Computed values

| crystal | symmetry | system | method | remark | result |
|---|---|---|---|---|---|
| CoAlCu | No. 107 | - | DFT-PBEsol | - | lowest zone-center optical phonon frequency (negative if imaginary) 210.4 cm^-1 |
| ZnH2CdO2Cl2 | No. 156 | - | MACE-MPA-0+D3(BJ) (machine-learned potential) | without LO-TO splitting | highest optical phonon frequency at Γ 3587 cm^-1 |
| SnGe2Si5 | I-42m | - | AM05 | - | lowest zone-center optical phonon frequency (negative if imaginary) 87.09 cm^-1 |
| CdHgSeTe | I212121 | - | r2SCANh | - | computed energy band gap 0.60 eV |
| Cd4AsPAt2 | I-4 | - | PET-MAD-S 1.6+D3(BJ) (machine-learned potential) | - | average volume per atom 33.4 Å³/atom |
| K2YBiS4 | No. 10 | +2.25% strain applied along the [100] axis | DFT-PBEsol | without LO-TO splitting | highest optical phonon frequency at Γ 260 cm^-1 |
| Al2B3N5 | Imm2 | - | PET-OMAD-S (machine-learned potential) | - | formation enthalpy -1.15 eV/atom |
| Nb2Mo4IrGa | No. 6 | - | TPSS | - | density of states within about 0.2 eV of the Fermi energy 1.089 states/eV per atom |
| MgCd3Te4 | P3m1 | - | WC | - | computed energy band gap 0.86 eV |
| GaPOSe3 | No. 1 | - | DFT-r2SCAN | doubtful | directional harmonic mean hole mass ⟨1/mh*⟩⁻¹ 1.190 m_e |
| InAl5Sb6 | No. 146 | - | DFT-r2SCAN | - | elastic Debye temperature θD 274.9 K |
| RuRh4Ga5 | No. 123 | at the lattice parameters of RuRh4Al5 | LDA (VWN) | - | computed energy band gap 0.00 eV |
| V2Ni | No. 12 | - | DFT-HSE06 | - | average volume per atom 12.0 Å³/atom |
| Zr2SSe2Te | No. 156 | - | r2SCAN+rVV10 | without LO-TO splitting | highest optical phonon frequency at Γ 302 cm^-1 |
| Sc2RuAl | No. 225 | - | TPSS | - | density of states within about 0.2 eV of the Fermi energy 0.554 states/eV per atom; Fermi velocity averaged over the Fermi surface 4.607 10⁵ m/s |
| TaNbTe2 | No. 189 | - | DFT-r2SCAN | - | density of states within about 0.4 eV of the Fermi energy 0.655 states/eV per atom; highest zone-center phonon frequency of the computed cell 232.6 cm^-1; ΔH_mix relative to NbTe (P-6m2) and TaTe (P-6m2) -5.095 meV atom⁻¹ |